Within r2SCAN molecular dynamics, the recoil ejection of HfF from the surface of monoclinic HfO2(-111), initially bare, with O replaced by 2 F at 0.8 per nm² (E_kick = 19.28 eV away from the surface along its normal, on HfF as a whole incl. bridging ligands, single run, 5 Hf-O, 1 Hf-F and 1 F-Hf anchoring bonds, Hf 1.23 Å below the topmost atom, 1.31 nm² cell, 0 K, fragment tracked as kicked atoms with attached ligands, dissociated ones removed) (remark: may be off, as the trajectory didn't conserve energy well) is found to have a kinetic energy of the leaving fragment in the normal direction, t = 146.69 fs of 1.94 eV, a kinetic energy of the leaving fragment in the normal direction, t = 186.24 fs of 1.62 eV, a kinetic energy of the leaving fragment in the normal direction, t = 226.66 fs of 1.19 eV, a kinetic energy of the leaving fragment in the normal direction, t = 275.3 fs of 1.07 eV and a kinetic energy of the leaving fragment in the normal direction, t = 327.47 fs of 1.05 eV. Within r2SCAN molecular dynamics, the recoil ejection of AlO from the surface of aluminum (111) (clean starting surface, added oxygen coverage 7.3 nm⁻²) (AlO kicked as a unit along the outward surface normal, shared ligands included, 8 Al-Al, 1 Al-O and 2 O-Al surface bonds, Al 0.70 Å below the topmost atom, 0.83 nm² supercell, T = 0 K, one 11.66 eV recoil trajectory, fragment taken as the kicked atoms with whatever ligands clung to them, less any lost) is found to have a kinetic energy of the leaving fragment in the normal direction, t = 7.49 fs of 10.67 eV, a kinetic energy of the leaving fragment in the normal direction, t = 15.02 fs of 9.12 eV, a kinetic energy of the leaving fragment in the normal direction, t = 22.64 fs of 7.51 eV, a kinetic energy of the leaving fragment in the normal direction, t = 32.08 fs of 5.71 eV, a kinetic energy of the leaving fragment in the normal direction, t = 43.81 fs of 4.05 eV and a kinetic energy of the leaving fragment in the normal direction, t = 56.53 fs of 2.71 eV. The recoil ejection of Al2Cl5 from the surface of hydroxylated α-Al2O3(0001), with 15.3 bridging OH per nm², then modified (OH replaced by Cl: 15.3 per nm²) (Al2Cl5 given 3.395 eV along the outward surface normal as one unit, bound by 2 Al-Cl bonds, Al 1.71 Å beneath the top atom, 1.37 nm² cell, T = 0 K, one MD run, leaving fragment counted as the kicked atoms and any ligands that stayed on them, without those that detached) was studied in r2SCAN molecular dynamics, where its kinetic energy of the leaving fragment in the normal direction, t = 764.02 fs equals 0.28 eV. The recoil ejection of WO from the surface of tungsten (110) (clean starting surface, added oxygen coverage 3.5 nm⁻²) (whole WO group kicked away from the surface along its normal, ligands shared with neighbours included, 10 W-W and 2 O-W surface bonds, W 1.15 Å below the topmost atom, 0.85 nm² slab cell at 0 K, single trajectory, 11.77 eV recoil, fragment = kicked atoms and clinging ligands, less whatever has broken away) was studied in r2SCAN molecular dynamics, where its kinetic energy of the leaving fragment in the normal direction, t = 16.03 fs equals 10.09 eV, its kinetic energy of the leaving fragment in the normal direction, t = 33.18 fs equals 7.81 eV, its kinetic energy of the leaving fragment in the normal direction, t = 54.18 fs equals 5.39 eV, its kinetic energy of the leaving fragment in the normal direction, t = 78.18 fs equals 3.58 eV, its kinetic energy of the leaving fragment in the normal direction, t = 105.16 fs equals 2.83 eV and its kinetic energy of the leaving fragment in the normal direction, t = 141.16 fs equals 1.19 eV. Within r2SCAN molecular dynamics, the recoil ejection of Zn from the surface of OH-terminated a-InGaZnO4, reconstructed, with 3.4 Cl/nm² substituted for OH (kick along the outward normal to the Zn atom, which has 3 Zn-O and 1 Zn-Cl bonds to the surface and lies 1.79 Å below the highest atom, 1.16 nm² cell at 0 K, one trajectory after a recoil of 14.59 eV, the departing fragment being the kicked atoms with any ligands that hung on them, less any that have broken away) (remark: a learned potential made the glass) is found to have a kinetic energy of the leaving fragment in the normal direction, t = 192.41 fs of 1.23 eV. The recoil ejection of SiHCl2 from the surface of Si(110):H (1 H per top Si) + 2.4 HCl/nm² (kick along the outward normal to the group SiHCl2 as a whole, which has 1 Si-Si bond to the surface and whose Si lies 1.19 Å below the highest atom, 1.25 nm² cell at 0 K, one trajectory after a recoil of 6.352 eV, the departing fragment being the kicked atoms with any ligands that hung on them, less any that have broken away) was studied in r2SCAN molecular dynamics, where its kinetic energy of the leaving fragment in the normal direction, t = 16.19 fs equals 5.60 eV, its kinetic energy of the leaving fragment in the normal direction, t = 31.59 fs equals 4.58 eV, its kinetic energy of the leaving fragment in the normal direction, t = 49.19 fs equals 3.54 eV, its kinetic energy of the leaving fragment in the normal direction, t = 68.99 fs equals 2.71 eV, its kinetic energy of the leaving fragment in the normal direction, t = 93.19 fs equals 2.36 eV and its kinetic energy of the leaving fragment in the normal direction, t = 117.39 fs equals 1.91 eV. Within r2SCAN molecular dynamics, the recoil ejection of GeO from the surface of surface formed when 18.8 O atoms per nm² are added to clean Ge(100) with p(2×2) dimer buckling (kick along the outward normal to the group GeO as a whole with ligands that it shared with its neighbours, which has 3 Ge-O and 1 O-Ge bonds to the surface and whose Ge lies 1.11 Å below the highest atom, 1.28 nm² cell at 0 K, one trajectory after a recoil of 18.21 eV, the departing fragment being the kicked atoms with any ligands that hung on them, less any that have broken away) is found to have a kinetic energy of the leaving fragment in the normal direction, t = 8.5 fs of 16.30 eV, a kinetic energy of the leaving fragment in the normal direction, t = 17.42 fs of 13.36 eV, a kinetic energy of the leaving fragment in the normal direction, t = 27.17 fs of 10.19 eV, a kinetic energy of the leaving fragment in the normal direction, t = 38.78 fs of 6.97 eV, a kinetic energy of the leaving fragment in the normal direction, t = 52.98 fs of 4.01 eV and a kinetic energy of the leaving fragment in the normal direction, t = 73.33 fs of 1.98 eV.